Computed values

reaction W((CH3)3CN)2* → W((CH3)3CN)* + (CH3)3CN* on Si-terminated tetragonal WSi2(112) | RPBE//rev-vdW-DF2 (remark: this method puts whole depositions too far uphill) | surface reaction energy ΔE, each adsorbate in its own cell: -0.25 eV
tantalum at a Σ5 coincidence-site-lattice symmetric tilt boundary in fcc Rh, (310) plane and [001] tilt axis, sitting substitutionally on Rh positions, solute excess counted as 1.09 solute atoms per nm² | r²SCAN + Landauer transport (remark: this method missed its lab check on pure metals' clean boundaries; may not be converged) | solute contribution to the specific grain boundary resistance: 0.036 fΩ m² | RA product: 0.560 fΩ m² | mean electron reflection probability: 57.0 % | ballistic Landauer conductance per unit area: 1.017 ×10¹⁵ S/m²
wurtzite GaN (P63mc), interstitial Ti, net spin 0 μB at charge +4 and 1 μB at charge +3 | r2SCAN (remark: such barriers missed their lab check, and real ones can be far lower) | nonradiative electron capture barrier in the Marcus approximation, charge state +4 before capture: 0.67 eV | ΔEb for hole capture, q = +3 (classical, from potential energy curves along the configuration coordinate): 0.03 eV | Marcus hole-capture barrier, q = +3: 0.03 eV
alpha-N4Si3, Er_Si defect, 6c site, 4 nitrogen neighbours, average distance 1.74 Å, chemical potentials fixed at the pure-element values | r²SCAN with HSE06 band edges (remark: not converged with the cell's size; the guest's 4f shell is frozen; not checked against measurements) | defect formation energy with EF halfway between the VBM and CBM: 1.30 eV | ground-state defect charge for EF − EV = Eg/2: -1 e
elementary step C2H5* + * → CH3* + CH2* on Mo(110) | harmonic transition-state theory on rev-vdW-DF2 (remark: this method missed its lab check on barriers) | log10 of the forward rate constant in s⁻¹ at 200 °C: 1.6 | log10 of the forward rate constant in s⁻¹ at 300 °C: 3.8 | log10 of the forward rate constant in s⁻¹ at 400 °C: 5.4 | log10 of the reverse reaction rate per site in s⁻¹ at unit coverages and 300 °C: -1.7
SiH3I* dissociation into SiH2I* and H* on the Si-terminated C49-TiSi2(021) surface (a < c < b) | RPBE//rev-vdW-DF2 (remark: it probably has a faster way to split; further bonds break past the saddle) | apparent activation energy relative to the gas-phase reactant: 0.39 eV
one Mg atom on free-standing graphene with a six-atom hole (one ring) whose 6 rim atoms each carry one H | RPBE on r²SCAN+rVV10 geometries (remark: the same calculation in r2SCAN+rVV10 missed its lab check) | E_bind at the most favourable binding site, free-atom reference, positive when bound: -0.05 eV | ETS − E_free atom for penetration through the sheet: 2.35 eV | ΔE at the most stable site, relative to an adatom on the defect-free sheet: 0.00 eV | energy relative to an adatom on the pristine sheet at the transition state for passing through: 2.29 eV
gas-phase reaction Ta((CH3)3CN)(N(CH3)2)3 → Ta((CH3)3CN)(CH3NCH2)(N(CH3)2) + HN(CH3)2 | RPBE//PBE0-D3(BJ) (remark: not checked against measurements) | ΔH_rxn at 298 K: 202.9 kJ/mol